Calculated properties

Calculations on the vacancy-H pair (V$_{\mathrm{O}}$–H$_{\mathrm{i}}$) in monoclinic HfO$_{2}$ (space group P2$_{1}$/c) (in its lowest form at each charge) with r2SCAN (remark: not checked against measurements) yield a relaxation volume (charge -1, Fermi level at the valence band top) of 1.6 Å³, a relaxation volume (charge -1, Fermi level at the conduction band bottom) of 0.8 Å³, a slope of the formation energy with tensile biaxial strain in the (001) plane (charge -1, Fermi level at the valence band top) of -56 meV/% and a slope of the formation energy with tensile strain under uniaxial stress along [100] (charge -1, Fermi level at the valence band top) of -76 meV/%.

With RPBE on r2SCAN geometries, we obtain for Al migration by the interstitial mechanism in IrO2 (space group P42/mnm) (remark: not checked against measurements) a migration barrier (along [001]) of 0.44 eV, a migration barrier (in all three dimensions) of 1.59 eV and a solution energy at the highest saddle (against bulk Al) of -0.39 eV.

With RPBE//r2SCAN+rVV10, we obtain for the reaction O(surface) + F2(g) → 2 F(surface) + 1/2 O2(g) on initially bare α-quartz SiO2(0001), closed by siloxane bridges, after replacing 0.7 O per nm² by 2 F each (1.44 nm² cell) (remark: not checked against measurements) a mean reaction energy (from zero up to this coverage) of -4.82 eV.

With r2SCAN+rVV10, we obtain for benzaldehyde adsorbed on Si(100)-(2×1), with one OH and one H on each dimer, and every OH on the same side of the row (coverage 0.85 per nm², intact) (remark: at best metastable, as a reacted form is lower in r2SCAN+rVV10) a deformation energy of the surface of 0.25 eV, a deformation energy of the adsorbate of 0.04 eV, an interaction energy of the deformed adsorbate and surface of -1.16 eV and a nonlocal dispersion term of the adsorption energy of -0.33 eV.

Calculations on the BO + O⁺ + 2e⁻ channel in the electron ionization of gas-phase BO$_{2}$ with B2GP-PLYP-D3(BJ)//ωB97X-D3(BJ) (remark: not checked against measurements) yield a thermochemical threshold energy at 0 K of 19.05 eV.

Calculations on an inhibitor layer of 1,2,4-triazole (bound by triazole → C2H3N3*) on Ru (0001), bare (1.57 nm² cell) with rev-vdW-DF2//r2SCAN+rVV10 (remark: r2SCAN+rVV10 missed its lab check on layers' densities and losses) yield a reaction energy per added molecule (from 3.8 to 4.4 per nm²) of -1.63 eV.

With PBE0-D3(BJ)/SMD//B3LYP-D4, we obtain for the aqueous cleavage of the Si-Si bond of Si(OSiH3)(SiH3)2-SiH3 (a cluster model of silicon under its native oxide) by HF (3 further explicit waters, etchant at 1 mol/L, associative path) (remark: this method missed its lab check) a Gibbs energy of the reactant complex relative to the separated reactants (25 °C) of 27.6 kJ/mol, a Gibbs energy of the first transition state relative to the separated reactants (Si-F forms and 2 H transfers, 25 °C) of 74.0 kJ/mol, a Gibbs energy of the intermediate relative to the separated reactants (adduct, 25 °C) of 63.1 kJ/mol, a Gibbs energy of the second transition state relative to the separated reactants (Si-Si breaks and 2 H transfers, 25 °C) of 102.9 kJ/mol and a Gibbs energy of the product complex relative to the separated reactants (25 °C) of -41.3 kJ/mol.

With r2SCAN, we obtain for a Zn atom (bonded to 4 O; to 5 O without the defect; 2.66 Å from the defect) at an O vacancy (charge +2; the missing O was bonded to 2 In and 2 Zn; nearest metals Zn at 2.2 Å, Zn at 2.7 Å, In at 2.9 Å, Ga at 3.1 Å and Ga at 3.1 Å) in amorphous multicomponent oxide with In, Ga and Zn cations in a mole ratio of 3:1:1 (remark: not checked against measurements; a learned potential made the glass; without the cell's charged background, about 0.2 eV higher per unit of positive charge; with the core hole its sign may differ) an initial-state Zn 1s binding-energy shift (relative to its element's mean in the defect-free film) of -0.10 eV and an initial-state Zn 1s binding-energy shift (relative to the same atom without the defect) of 0.01 eV.

With r2SCAN, we obtain for vacancy-mediated migration of Sn in orthorhombic NiSi (space group Pnma) (on Si's site, paired with a vacancy of Si, axes b < a < c) a Bader charge of Sn (at the transition state) of 0.60 e, a magnetic moment of Sn (at the transition state) of 0.0 μB, a relaxation volume (at the transition state) of 8.6 Å³, a shortest Sn-Ni distance (at the transition state) of 2.41 Å and a shortest Sn-Si distance (at the transition state) of 2.71 Å.

Calculations on zinc blende AlN with Ca on 12.5% of the cation sites and Zr on 12.5% of the cation sites (stress-free, one quasi-random Al36Ca6Zr6N48 cell) with r2SCAN+rVV10 yield an effective coordination number of N of 3.6 and a mean bond length of N of 1.935 Å.

With ωB97M-V//r2SCAN+rVV10, we obtain for the reaction Mg* + 2 F* + 2 pyridine(g) → Mg vacancy + MgF2(py)2(g) (py = pyridine) at a top Mg atom (originally bonded to 5 F) on MgF$_{2}$(110) surface (1.58 nm² cell) (remark: not checked against measurements) an overall reaction energy per atom removed of 3.41 eV.

Calculations on the step from cyclo[C(CH$_{2}$)CHCHCHCH]* and O* (initial state) to cyclo[C(CH)CHCHCHCH]* and OH* (final state) on the Ir(211) facet with optB88-vdW//rev-vdW-DF2 (remark: the same calculation in rev-vdW-DF2 missed its lab check) yield an activation barrier from the separately adsorbed reactants of 1.73 eV.

Calculations on the gas-phase reaction [GaH2(NH2)]2 → 2 GaH2(NH2) with a collision-limit estimate on ωB97M(2)//PBE0-D3(BJ) (remark: not checked against measurements) yield a log10 of an upper bound on the high-pressure rate constant in s⁻¹ (200 °C) of -1.6, a log10 of an upper bound on the high-pressure rate constant in s⁻¹ (300 °C) of 2.1 and a log10 of an upper bound on the high-pressure rate constant in s⁻¹ (400 °C) of 4.6.

With RPBE//r2SCAN+rVV10, we obtain for the ligand transfer O* + MoF6 → O-MoF5* + F*, which hands F to a top Ga atom (originally bonded to 3 O) on bare β-Ga2O3(010) (1.37 nm² cell) (remark: not checked against measurements; a surface atom is also pulled from its site; the surface is metastable, as it has a lower form) an activation barrier (from the adsorbed state) of 0.79 eV.

Calculations on a substitutional N impurity at the O site in wurtzite ZnO (space group P6$_{3}$mc) (charge -1, C3v symmetry) with RPBE at r2SCAN's lattice yield a mean distance from N to 4 Zn neighbours (for the defect's N) of 1.907 Å.

Calculations on the gas-phase dissociative electron attachment e⁻ + SiCl3(StBu) → SiCl2(StBu) + Cl⁻ with PBE0-D3(BJ)//ωB97X-D3(BJ) (remark: not checked against measurements) yield a thermochemical threshold energy at 0 K of 0.96 eV.

With LAK with a full core hole on r2SCAN geometries, we obtain for an O atom (neighbours Ga at 1.87 Å (which has 5 O), Zn at 1.92 Å (4 O), In at 2.04 Å (5 O); 2.71 Å from the defect) at an O vacancy (charge 0; the missing O was bonded to 1 In and 2 Ga; nearest metals In at 1.6 Å, Ga at 1.7 Å, Ga at 2.1 Å, Ga at 3.5 Å and Ga at 3.7 Å) in amorphous multicomponent oxide with In, Ga and Zn cations in a mole ratio of 1:2:1 (remark: such values missed their lab check; a learned potential made the glass) a shift of the onset of the O K-edge absorption (relative to the same atom without the defect) of -0.81 eV and a shift of the centroid of the O K-edge absorption (relative to the same atom without the defect) of 0.76 eV.

Calculations on a C vacancy near the interface of SiO2 on 4H-SiC(11-20) (3.8 Å into the 4H-SiC from interface 2, at a site bonded to 4 Si, Fermi level at the VBM of 4H-SiC, against graphite) with HISS (remark: one site in one model; not checked against measurements) yield a formation energy (charge +2) of 1.50 eV.

With PBE0-D3(BJ)//ωB97X-D3(BJ), we obtain for the homogeneous gas reaction SiHCl$_{3}$ + Cl → SiCl$_{3}$ + HCl (abstraction by Cl) (remark: the same calculation in ωB97M-V missed its lab check on activation energies) an activation enthalpy at 298 K (from separated reactants, doublet path) of -5.1 kJ/mol.

Calculations on the gas-phase oxidative addition Rh(C2H4)(acac) + SiH2Cl2 → RhH(SiHCl2)(C2H4)(acac) (acac: acetylacetonate) with collision theory for hard spheres 5 Å across (remark: not checked against measurements; no saddle was found, and the real rate may be far lower; may be far slower at low pressure) yield a log10 of an upper bound on the rate constant in cm³ molecule⁻¹ s⁻¹ (100 °C, high-pressure limit) of -9.6, a log10 of an upper bound on the rate constant in cm³ molecule⁻¹ s⁻¹ (200 °C, high-pressure limit) of -9.5, a log10 of an upper bound on the rate constant in cm³ molecule⁻¹ s⁻¹ (300 °C, high-pressure limit) of -9.5 and a log10 of an upper bound on the rate constant in cm³ molecule⁻¹ s⁻¹ (400 °C, high-pressure limit) of -9.5.

With r2SCAN, we obtain for interstitial N (N$_{\mathrm{i}}$) diffusion in hexagonal Zr (space group P6$_{3}$/mmc) (at the highest saddle for diffusion in three dimensions, N next to 4 Zr) (remark: rough, from a coarse k-mesh) a relaxation volume of 9.5 Å³.

With CCSD(T)//ωB97X-D3(BJ), we obtain for the gas-phase dissociative electron attachment e⁻ + AlMe3 → AlMe2⁻ + CH3 (remark: not checked against measurements) a thermochemical threshold energy at 0 K of 2.55 eV.

Calculations on an O atom (bonded to 1 In, 1 Ga and 1 Zn at 1.84 to 2.10 Å) in amorphous In-Ga-Zn oxide (In:Ga:Zn = 2:1:1) (defect-free, quenched sample 2) with HSE06 on r2SCAN geometries (remark: such values missed their lab check; a learned potential made the glass) yield a quadrupole coupling C_Q of ¹⁷O of 4.85 MHz.

With B2GP-PLYP-D3(BJ)//ωB97X-D3(BJ), we obtain for the gas-phase dissociative electron attachment e⁻ + AlMe2(hfac) → AlMe2 + hfac⁻ (hfac: hexafluoroacetylacetonato) (remark: not checked against measurements) a thermochemical threshold energy at 0 K of 1.98 eV.

Calculations on the gas-phase dissociative electron attachment e⁻ + GeHCl → GeCl + H⁻ with r2SCAN-D4//ωB97X-D3(BJ) (remark: not checked against measurements) yield a thermochemical threshold energy at 0 K of 2.04 eV.

Calculations on the gas-phase dissociation dmap → (CH3)2NCH2CHO + CH3 (parent molecule: 1-dimethylamino-2-propoxyl radical) with ωB97M-V//ωB97X-D3(BJ) (remark: not checked against measurements) yield a bond dissociation energy at 0 K of 0.45 eV.

Calculations on the gas-phase dissociative electron attachment e⁻ + GeMe(OMe)3 → Ge(OMe)3⁻ + CH3 with ωB97M-V//ωB97X-D3(BJ) (remark: not checked against measurements) yield a thermochemical threshold energy at 0 K of 0.84 eV.

Calculations on Si on Mo's site in a stack of monoclinic HfO2(010) between Mo(110) electrodes with 5.6 more O per nm² (in the electrode's outer plane at interface 1, at a site bonded to 9 Mo + 2 O, 9.4×10¹³ per cm²) with LAK (remark: one site in one model; includes another atom's leaving its site) yield a Bader charge of the Si atom of -0.59 e.

With PBEsol (partly with r2SCAN force constants) + T-matrix and Boltzmann transport, we obtain for Ta on C's site in 3C-SiC (space group F-43m) (charge +1, Ta relaxed off the site, no free-carrier scattering, 1e20 defects/cm³) (remark: the same calculation in r2SCAN missed its lab check on dopants that give free carriers; the defect's scattering is probably a little low; may not be converged in the phonon mesh; from a small supercell, whose images affect the defect strongly) a lattice thermal conductivity at 300 K (with only the defect's force-constant change) of 207 W/(m K).

Calculations on polar orthorhombic (Pca21) HfO2 with Ba on 3.12% of the cation sites and compensating vacancies on 1.56% of the O sites ((001) film at +3% biaxial strain, one quasi-random Hf31BaO63 cell, single domain, axis 1 the long one and 3 along the polarization as counted from fluorite) with LDA (remark: not checked against measurements) yield a piezoelectric constant e33 of -2.44 C/m², a piezoelectric constant e31 of -3.45 C/m², a piezoelectric constant e32 of -2.26 C/m², a piezoelectric constant e15 of -0.72 C/m² and a piezoelectric constant e24 of 0.30 C/m².

Calculations on F on O's site in amorphous Ga-Zn oxide (Ga:Zn = 1:5) (at an O site originally bonded to Ga at 1.80 Å, Ga at 1.82 Å, Zn at 1.96 Å) with r2SCAN (remark: a learned potential made the glass; not checked against measurements; one site in one model; the ion has left its site, so it's more like an interstitial near a neutral vacancy; a lower form of another sort isn't counted) yield a transition level below conduction band (+1/-1) of -0.33 eV.

Calculations on the (42$\bar{6}$3) TB in WC-type TaN with PBEsol (remark: not checked against measurements; a lower structure may exist) yield a work of separation of 4.08 J/m².